SrRhGa (space group P4/nmm), (1 0 0) facet, 17.4 Å film
functional: r²SCAN+SOC
work function φ: 2.92 eV

L21 MnCo₂Si, substitutional Ga on the Si site (Ga_Si), 1 in 8
functional: MVS
density of electronic states g(E) within roughly 0.4 eV on either side of the Fermi level: 0.527 states/eV per atom
spin polarization P close to the Fermi level: 4.05 %
net spin magnetization integrated over the cell: 40.45 μ_B
highest spin magnetic moment among all atomic sites: 3.272 μ_B

stannite Cu2HgSnSe4 (space group I-42m), Bi substituting for Sn, 1 in 5
functional: HSE06
calculated largest energy gap near the Fermi level: 0.615 eV
calculated energy gap between occupied and unoccupied states: 0.000 eV
lab value: undoped Cu2HgSnSe4 (tetragonal, I-42m): band gap 0.17 eV

Zr₃Pt₂PdZn₃ (space group P31m)
functional: HSE06
density of electronic states g(E) within roughly 0.4 eV on either side of the Fermi level: 0.506 states/eV per atom

TlSnCl₃ (space group R3c), neutral missing Tl atom (v_Tl), 30-atom cell
functional: HSE06
remark: doubtful
net spin magnetization integrated over the cell: 0.500 μ_B
highest spin magnetic moment among all atomic sites: 0.146 μ_B

Te2O3F2 (space group P-1)
functional: rVV10
mean atomic volume: 14.6 Å^3/atom

MgAl₂O₄ (space group Cmcm), substitutional P on the Mg site (P_Mg), 25% P
functional: r²SCAN+D3(BJ)
calculated energy gap between occupied and unoccupied states: 1.880 eV

Li3LaAg4 (space group C2/m)
functional: PET-MAD-S 1.6 (machine-learned potential)
mean atomic volume: 19.4 Å^3/atom

Hf₂NbAl (space group P4/mmm), neutral Nb on the Hf site (Nb_Hf), 32-atom cell, from the pure elements
functional: r2SCAN
defect formation enthalpy ΔHf: -0.06 eV

ordered Sr₀.₅Ca₀.₅Ga (space group Amm2), (0 1 0) facet, 8.5 Å film
functional: HSE12
remark: doubtful: it includes the strain energy of another functional's geometry
surface energy per unit area: 0.66 J/m²

Cr₆RuPd (space group Pm-3)
functional: PBEsol
unit-cell parameter a: 4.593 Å
crystallographic density Dx: 8.904 g/cm³
mean nearest-neighbour (NN) spacing: 2.285 Å
average distance between Cr and its 14 nearest neighbours: 2.669 Å

CeRuSi3 (space group I4mm), Os substituting for Ru, 1 in 5
functional: r2SCAN
unit-cell parameter a: 4.177 Å
lattice constant c: 9.958 Å
mean dopant–neighbour distance over the 5 closest atoms: 2.359 Å
atomic volume change ΔΩ/Ω0: 0.265 %